With GW (G0W0@r2SCAN), we obtain for ZrSe2Br2 [C2/m] a calculated largest spacing between adjacent energy levels near the Fermi level of 2.277 eV and a calculated energy separation between the highest filled and lowest empty states of 2.277 eV.
Calculations on a neutral indium vacancy defect (VIn) (6-fold site) in In4Au3 [C2/m] (Au-rich limit, 28-atom supercell) with r2SCAN+D3(BJ) (remark: doubtful: it includes the strain energy of another functional's geometry) yield an energy of formation of 1.32 eV.
With PET-OMat-S (machine-learned potential), we obtain for the CuAu3 (001) surface [Pmmn] (9.8 Å slab) a surface energy per unit area of 0.79 J/m^2.
Calculations on Ga8Au4ReMn3 [Fmm2] with MACE-MPA-0 (machine-learned potential) yield a cell volume per atom of 16.3 Å3/atom.